Calculated properties

a free-standing (001) film of 6 cation layers cut from monoclinic (P21/c) Hf0.5Zr0.5O2, Hf and Zr in alternate planes, with 2 NH3 taken up on each face per 27 Å² cell
functional: r2SCAN+rVV10
remark: not checked against measurements; sensitive to the arrangement of H
average Bader charge per cation in cation layer 1 from the higher-E_vac surface: 2.62 e
average Bader charge per cation in cation layer 2 from the higher-E_vac surface: 2.66 e
average Bader charge per cation in cation layer 3 from the higher-E_vac surface: 2.66 e
average Bader charge per cation in cation layer 4 from the higher-E_vac surface: 2.66 e
average Bader charge per cation in cation layer 5 from the higher-E_vac surface: 2.66 e
average Bader charge per cation in cation layer 6 from the higher-E_vac surface: 2.62 e

slab model of the monoclinic ZrO2 (111) surface (P21/c, free-standing, 2 cation layers), 4 O replaced by 2 F apiece on each surface per 49 Å² cell
functional: r2SCAN+rVV10
remark: not checked against measurements
mean Bader charge of the cations in cation layer 1, counted inward from the surface and averaged over the two faces: 2.75 e

free-standing (110) slab of polar orthorhombic (Pca21) HfO2 with 8 cation layers, bare slab, in-plane cell relaxed, areas taken before relaxation, polar axis [001]
functional: r2SCAN+rVV10
remark: not checked against measurements
mean Bader charge of the cations in cation layer 1, counted inward from the surface and averaged over the two faces: 2.58 e
mean Bader charge of the cations in cation layer 2, counted inward from the surface and averaged over the two faces: 2.65 e
mean Bader charge of the cations in cation layer 3, counted inward from the surface and averaged over the two faces: 2.66 e
mean Bader charge of the cations in cation layer 4, counted inward from the surface and averaged over the two faces: 2.66 e